compound & symmetry & functional & remark & ΔE_f [eV atom⁻¹] \\
\hline
hexagonal Zn-In-Sn compound Zn6InSn & P-6m2 & GGA-PBEsol & - & 0.14 \\
trigonal Ta2Nb2CN & P-3m1 & vdW-DF3-opt1 & - & -0.83 \\
tetragonal ordered ZnI0.5Br1.5 & P-4m2 & HSE & doubtful: it includes the strain energy of another functional's geometry & -0.37 \\
monoclinic BaSrMg4As4 (barium strontium magnesium arsenide) & C2/m & DFT-LDA & - & -0.99 \\
monoclinic Zn2Sn2AsBiSb2 & C2 & PET-MAD-S 1.6 (machine-learned potential) & - & -0.10 \\
BeCuSb & R-3m & GGA-PBEsol & - & 0.11 \\
cubic Na3SeF & Pm-3m & r²SCAN+D3(BJ) & - & -1.96 \\
ZnIn3AsTe4 & P1 & r²SCAN+D3(BJ) & - & -0.45 \\
orthorhombic Zr-Pd compound ZrPd5 & Cmmm & RPA@r²SCAN & - & -0.62 \\
orthorhombic NbPS & Immm & r²SCAN+D3(BJ)+SOC & doubtful: it includes the strain energy of another functional's geometry & -1.05 \\
trigonal ZrNbCGe & P-3m1 & DFT-LDA & - & -0.75 \\
Zn4Cu4As3P & I4mm & GGA-PBEsol & - & -0.04 \\
cubic Zr-Mo-Pt compound Zr2MoPt & Fm-3m & SevenNet-l3i5 (machine-learned potential) & - & -0.58 \\
cubic BeHg3S4 (beryllium mercury sulfide) & P-43m & TM & - & -0.33 \\
BaLaSi2Ge2 & P-3m1 & PET-OMat-S (machine-learned potential) & - & -0.51 \\
rhombohedral Lu6TeS12 & R-3 & GGA-PBEsol & - & -1.56 \\
tetragonal Hf4SiP & I422 & GGA-PBEsol & - & -0.95 \\
rhombohedral Cr-Bi compound Cr3Bi2 & R-3m & r²SCAN & - & 0.63 \\
In3AlN3As & Cm & N12 & - & 0.06 \\
rhombohedral Sr-Ag-Al compound SrAg2Al & R3m & vdW-DF-cx & - & -0.20 \\
CdZnGeO4 & Imma & GGA-PBEsol & - & -1.40 \\
monoclinic SnGe3STe3 & Pm & GGA-PBEsol & - & -0.15 \\
Cd2HgMg2S5 & R3m & MACE-MPA-0 (machine-learned potential) & - & -0.85 \\
NbTa2C2 & R-3m & r²SCAN & - & -0.74 \\
Rb3At2IBr3Cl3 & Cm & PET-MAD-S 1.6+D3(BJ) (machine-learned potential) & - & -1.36 \\
tetragonal Ta-Pt-Co-Al compound TaPtCoAl & P4mm & GGA-PBEsol & - & -0.64 \\
monoclinic Mg2CdN2 (magnesium cadmium nitride) & C2/m & SevenNet-l3i5 (machine-learned potential) & - & -0.32 \\
tetragonal La2GaTe (lanthanum gallium telluride) & P4/mmm & r²SCAN & - & -1.18 \\
BeGeAs2 & I-42d & PBEsol+D3(BJ) & - & -0.13 \\
trigonal Cs2YLuS4 (cesium yttrium lutetium sulfide) & P-3m1 & r²SCAN & - & -2.14 \\
trigonal Li2TiF6 (lithium hexafluorotitanate) & P-31m & r²SCAN & - & -3.51 \\
MgCu4Zn & F-43m & r²SCAN & - & -0.06 \\